First-principles data

formula, space group, case, theory, remark, result
"the aqueous cleavage of the Si-C bond of Si(OH)3-C≡CH (a cluster model of a low-k film, as made or after a plasma) by F⁻", -, "3 further explicit waters, etchant at 1 mol/L, associative path", r2SCAN-D4/SMD//B3LYP-D4, "this method missed its lab check; B3LYP-D4 and ωB97M-V disagree, so the saddle may be misplaced", ΔG‡ at 25 °C (maximum rise in G from the reactants or any prior minimum) 47.1 kJ mol⁻¹; log10 of the reaction rate per bond in 1/s from the Eyring equation at 25 °C with 1 M etchant 4.5
hydrogen interstitial defect in amorphous In-Ga-Zn oxide of metal composition In:Ga:Zn = 4:2:3, -, site-averaged, HISS, a learned potential made the glass; not checked against measurements, lowest barrier for a single proton hop to another O in the +1 charge state 0.73 eV
α-cristobalite SiO2(101) with 4.9 single silanols per nm², -, "reaction O-SiMe3* + OH → O-SiMe2(OH)* + Me (ligand's substitution by a radical; following O-H* + SiMe3(NMe2) → O-SiMe3* + HNMe2; the grafted Si is bonded to one O of the surface), 1.63 nm² cell", transition-state theory on rev-vdW-DF2//r2SCAN+rVV10, not checked against measurements; a barrierless path may exist; other bonds change too, log10 of the reaction rate per free site in s⁻¹ from the gas at 1 Torr and 100 °C 4.3; log10 of the reaction rate per free site in s⁻¹ from the gas at 1 Torr and 200 °C 3.9; log10 of the reaction rate per free site in s⁻¹ from the gas at 1 Torr and 300 °C 3.7; log10 of the reaction rate per free site in s⁻¹ from the gas at 1 Torr and 400 °C 3.6
sapphire (Al2O3), -, "In_Al center, charge +1, spin 1/2, about C1 symmetry, nucleus: In with 6 O at 1.99 to 2.37 Å, part of the defect, 2.37 Å from the atom with the most spin", DD-PBE0 on HSE06 geometries, -, ¹¹⁵In nuclear quadrupole coupling constant 223 MHz; net spin within the atom's Voronoi cell 0.004 electrons
amorphous indium gallium oxide with an atomic In:Ga ratio of 3:1, -, "Ga atom (neighbours O at 1.82, 1.82 and 1.84 Å; H at 1.61 Å; nearest metal Ga at 2.85 Å; 1.61 Å from the defect) at an O vacancy holding one H (charge +1; as H on metal; the missing O was bonded to 1 In and 2 Ga; nearest metals Ga at 1.8 Å, Ga at 2.2 Å, In at 2.3 Å, In at 3.2 Å and Ga at 3.2 Å)", DFT (r2SCAN), such values missed their lab check; a learned potential made the glass, quadrupole interaction constant C_Q of the ⁷¹Ga nucleus 12.0 MHz; EFG tensor asymmetry 0.49
O vacancy near the amorphous Al2O3/amorphous InGa3Zn2O8 interface, -, "distance to interface 1 = 0.3 Å, in a-InGa3Zn2O8, neighbors 1 × Al, 1 × Ga, 1 × Zn, EF − E_VBM(a-InGa3Zn2O8) = 0, μ from the O2 molecule", HISS, one site in one model; not checked against measurements, "formation energy, charge state 0 3.60 eV"
gaseous tBuCHO, -, "name: 2,2-dimethylpropanal", ωB97M-V//ωB97X-D3(BJ), -, IP_vert 9.66 eV; adiabatic ionisation potential (AIP) 9.35 eV
gaseous POF3, -, name: phosphoryl fluoride, ωB97M-V//ωB97X-D3(BJ), -, contribution of phosphorus 3s atomic orbitals to the molecular orbital holding the excess electron in the relaxed anion 27 %; contribution of fluorine 2p atomic orbitals to the molecular orbital holding the excess electron in the relaxed anion 26 %; contribution of phosphorus 3p atomic orbitals to the molecular orbital holding the excess electron in the relaxed anion 24 %; contribution of oxygen 2p atomic orbitals to the molecular orbital holding the excess electron in the relaxed anion 13 %; excess-electron orbital weight outside the occupied free-atom shells (relaxed anion) 8 %; RMS radius of the excess-electron orbital in the relaxed anion 1.6 Å
amorphous indium gallium oxide with an atomic In:Ga ratio of 1:5, -, "Ga atom (neighbours O at 1.84, 1.84, 1.85 and 1.90 Å; nearest metal Ga at 3.17 Å; 4.08 Å from the defect) at an O vacancy (charge +1; the missing O was bonded to 3 Ga; nearest metals Ga at 1.6 Å, Ga at 1.8 Å, Ga at 2.1 Å, Ga at 3.2 Å and Ga at 3.9 Å)", DFT (r2SCAN), a learned potential made the glass; this form is never the stable one in HSE06, Ns↑ − Ns↓ in the atom's PAW sphere 0.004 electrons; p-orbital spin population in the atom's PAW sphere 0.005 electrons; d spin density integrated over the atom's PAW sphere 0.001 electrons
one Li atom on free-standing graphene with a single C vacancy whose 3 rim atoms are replaced by N, -, -, HSE06+rVV10 on r2SCAN+rVV10 geometries, the same calculation in r2SCAN+rVV10 missed its lab check, "binding energy at the global-minimum site with respect to the free atom, positive if bound 4.90 eV; energy at the penetration transition state, referenced to the free atom -3.96 eV; energy of the lowest-energy site referenced to the adatom on the pristine sheet -3.58 eV; energy at the through-sheet saddle point with respect to an adatom on the defect-free sheet -2.64 eV"
TiN(100) clean surface, -, "reaction ZrCl4 → ZrCl3* + Cl* (dissociative adsorption), 1.16 nm² surface cell", r2SCAN+rVV10, -, "zero-point vibrational energy (ZPVE) correction to the barrier height, measured from the adsorbed state -0.02 eV; ZPE correction to the transition state energy, referenced to the separated reactants 0.04 eV; ZPE(adsorbed state before reaction) − ZPE(separated reactants) 0.05 eV; change in the product's energy relative to the separated reactants on including ZPE 0.04 eV"
amorphous oxide with a metal composition of In:Ga:Zn = 5:1:3, -, "H atom (of a hydroxyl; nearest O at 1.001 and 1.71 Å; its O has Ga at 1.96 Å (which has 4 O), In at 2.27 Å (6 O), In at 2.30 Å (6 O)) at interstitial H (charge +1; as a hydroxyl; nearest metals Zn at 2.4 Å, In at 2.6 Å, Ga at 2.6 Å, In at 2.8 Å and In at 3.1 Å)", HSE06 on r2SCAN geometries, "such values missed their lab check, which had only other elements; a learned potential made the glass", electric quadrupole coupling constant C_Q of the ²H nucleus 0.190 MHz; EFG tensor asymmetry 0.08
gas-phase reaction Ca(allyl)2 → Ca(allyl) + allyl, -, -, a collision-limit estimate on r2SCAN-D4//PBE0-D3(BJ), not checked against measurements, log10 of the upper-bound first-order rate constant (s⁻¹) in the high-pressure limit at 200 °C -7.5; log10 of the upper-bound first-order rate constant (s⁻¹) in the high-pressure limit at 300 °C -2.9; log10 of the upper-bound first-order rate constant (s⁻¹) in the high-pressure limit at 400 °C 0.4
clean (11-20) face of GaN, -, "reaction Al (adatom) + Ga (top layer) → Al (top layer) + Ga (adatom) (an adatom's exchange into the top layer), 1.14 nm² surface cell", rev-vdW-DF2//r2SCAN+rVV10, not checked against measurements, ΔE_rxn -1.72 eV
"originally adsorbate-free amorphous HfO2 following oxygen-to-bromine exchange (2.5 O removed per nm², 2 Br added per O removed)", -, 1.20 nm² surface cell, rev-vdW-DF2//r2SCAN+rVV10, "a rebuilt layer, which a real surface needn't reach; one patch of a glass that a learned potential made", "vacuum-level shift ΔE_vac from the unmodified surface, with the slab-interior potential as reference 0.31 eV"
Si2N2O, Cmc21, "v_Si center, overall spin moment 1 μB when the defect charge is -3, 0 μB when it is -4", DFT (r2SCAN), an unsure charge correction; such values missed their lab check, "E_rel (q = -3, from the q = -4 geometry) 0.77 eV; S (q = -3, from the q = -4 geometry) 14; effective phonon energy ħΩ in charge state -3, along the -3/-4 configuration coordinate 44 meV; E_rel (q = -4, from the q = -3 geometry) 0.87 eV; S (q = -4, from the q = -3 geometry) 15; effective phonon energy ħΩ in charge state -4, along the -3/-4 configuration coordinate 47 meV"
a-Si3N4 surface bearing 4.3 NH2 groups and 4.3 NH groups per nm², -, "reaction N-H* + MoOF4 → N-MoOF3* + HF at a full inhibitor layer of acetic acid (bound by AcOH + NH2* → C2H3O2* + NH3; 4.3 per nm²), A = 1.16 nm², P = 10 Pa", transition-state theory on rev-vdW-DF2//r2SCAN+rVV10, "not checked against measurements; a structure isn't fully relaxed; from a constrained structure, not a true saddle; its edge-sharing tetrahedra may be unusually reactive; one patch of a glass that a learned potential made; the slab has a lower form; with estimated vibrations", "lg(r_net / s⁻¹) per site, competing pathways excluded, T = 250 °C -2.1; lg(r_net / s⁻¹) per site, competing pathways excluded, T = 400 °C -1.4; lg(r_net / s⁻¹) per site, competing pathways excluded, T = 550 °C -0.9"
a-In2O3, -, "In atom (bonded to 5 O; 3.76 Å from the defect) at an O vacancy holding one H (charge +1; as H on metal; the missing O was bonded to 3 In; nearest metals In at 2.0 Å, In at 2.2 Å, In at 2.5 Å, In at 3.2 Å and In at 3.7 Å)", DFT (r2SCAN), "not checked against measurements; a learned potential made the glass; without the cell's charged background, about 0.2 eV higher per unit of positive charge; with the core hole its sign may differ", "initial-state In 1s binding energy relative to the average for indium in the defect-free film -0.09 eV; In 1s binding energy shift without final-state effects, relative to the same atom in the absence of the defect -0.12 eV"
a-InGaZnO4, -, "O atom (bonded to 1 In and 3 Zn; 3.93 Å from the defect) at interstitial H (charge +1; as a hydroxyl; nearest metals Ga at 2.5 Å, Zn at 2.5 Å, Zn at 2.7 Å, Ga at 2.8 Å and Ga at 3.0 Å)", DFT (r2SCAN), such values missed their lab check; a learned potential made the glass; includes a lasting rearrangement of the glass, ¹⁷O C_Q 3.23 MHz; EFG tensor asymmetry 0.34
aqueous [SnF2(H2O)4]²⁺, -, "octahedral, singlet", B3LYP-D4/C-PCM with no outer waters, -, largest harmonic wavenumber 3740 1/cm
amorphous oxide with a metal composition of In:Ga:Zn = 1:3:2, -, "In atom (neighbours O at 2.01, 2.12, 2.17 and 2.59 Å; H at 1.69 Å; nearest metal Ga at 3.07 Å; 1.7 Å from the defect) at an O vacancy holding two H (charge 0; as two H on metals; the missing O was bonded to 2 In and 1 Ga; nearest metals In at 1.8 Å, Ga at 1.8 Å, In at 2.3 Å, Ga at 3.1 Å and Ga at 3.2 Å)", r2SCAN ΔSCF, not checked against measurements; a learned potential made the glass, In 3d core-level binding energy shift relative to the In average in the defect-free film 0.22 eV
fcc Li, -, -, DFT (r2SCAN), not checked against measurements, fraction of the total Fermi surface area in closed electron pockets 100 %
amorphous oxide with a metal composition of In:Ga:Zn = 3:1:1, -, "O atom (bonded to 3 In; 2.71 Å from the defect) at interstitial H (charge -1; as a hydroxyl; nearest metals In at 2.5 Å, Zn at 2.7 Å, In at 2.7 Å, In at 2.8 Å and In at 3.1 Å)", DFT (r2SCAN), "such values missed their lab check; a learned potential made the glass; it may ionize in a larger cell; metals trap two of the electrons, and in HSE06 such forms are almost never as stable as charge +1; includes a lasting rearrangement of the glass", ¹⁷O C_Q 5.13 MHz; EFG tensor asymmetry 0.21
first transition state in the aqueous cleavage of the Si-Si bond of SiH(OH)-SiH2 in the ring SiH(OH)(SiH2)4 (a cluster model of amorphous silicon) by F⁻, -, "3 further explicit waters, etchant at 1 mol/L, associative path; at this point: Si-F forms", ωB97M-V/SMD//B3LYP-D4, -, Si-Si Wiberg bond order (bond to the leaving group) 0.93; IAO net charge q(Si) of the central atom 0.81 e; leaving-silicon IAO charge 0.15 e; Si-F WBO (bond being formed) 0.24
α-Ge, -, "v_Ge center, at the measured lattice, charge -1, spin 1/2, about Cs symmetry, nucleus: Ge with 3 Ge at 2.48 to 2.57 Å, 3.49 Å from the atom with the most spin, mean of 2 alike", DD-PBE0 on HSE06 geometries, probably depends on the cell's size; sensitive to the k-mesh, net spin within the atom's Voronoi cell 0.031 electrons
one Sn atom on free-standing graphene with a Stone-Wales defect, -, "adsorption geometry, 72-atom sheet under periodic boundary conditions", r2SCAN+rVV10, -, "WF, atom side 3.96 eV"
"Cl-doped amorphous In-Zn-O (one Cl_O, In:Zn = 5:1)", -, "O site, originally CN = 3 with r(O–In) = 2.04, 2.11, 2.15 Å", HSE06 (relaxed in HSE06), a learned potential made the glass; not checked against measurements; one site in one model, "O-vacancy filling reaction energy vs. ½Cl2 (q_empty = 0, q_filled = +1, EF at CBM, favorable below zero) -2.24 eV; O-vacancy filling reaction energy vs. ½Cl2 (q_empty = +2, q_filled = +1, EF at CBM, favorable below zero) -1.75 eV"
single N-for-Ir substitution 2.3 Å under the mixed Al–Ir termination of IrAl(110), -, N moves off-site on relaxation, rev-vdW-DF2, this method missed its lab check on pure metals, "N-on-Ir defect formation energy E_f (chemical potentials: gas-phase NH3 − 3/2 H2 for N, elemental solid for Ir) 3.26 eV; segregation energy E_seg with respect to the same type of site at a depth of 4.4 Å (negative if this site is favoured) -0.37 eV"
amorphous oxide with a metal composition of In:Ga:Zn = 10:1:1, -, "In atom (bonded to 5 O; 2.86 Å from the defect) at interstitial H (charge +1; as a hydroxyl; nearest metals Zn at 2.4 Å, In at 2.6 Å, Ga at 2.6 Å, In at 2.7 Å and In at 2.8 Å)", DFT (r2SCAN), "not checked against measurements; a learned potential made the glass; without the cell's charged background, about 0.2 eV higher per unit of positive charge; with the core hole its sign may differ", "initial-state In 1s binding energy relative to the average for indium in the defect-free film 0.10 eV; In 1s binding energy shift without final-state effects, relative to the same atom in the absence of the defect 0.15 eV"
lone Pt atom on a substrate-free pristine 1H-MoSe2 single layer, -, -, RPBE on r2SCAN+rVV10 geometries, the same calculation in r2SCAN+rVV10 missed its lab check, "binding energy at the global-minimum site with respect to the free atom, positive if bound 2.04 eV"
gaseous Mo(iPrCp)H2, -, name: dihydrido(isopropylcyclopentadienyl)molybdenum, PBE0-D3(BJ)//ωB97X-D3(BJ), -, electronic energy of the doublet relative to the quartet 0.25 eV
the gas-phase dissociative ionization e⁻ + FSO3H → SO2(OH) + F⁺ + 2 e⁻, -, parent molecule: fluorosulfonic acid, r2SCAN-D4//ωB97X-D3(BJ), not checked against measurements, thermochemical threshold Eth(0 K) 21.93 eV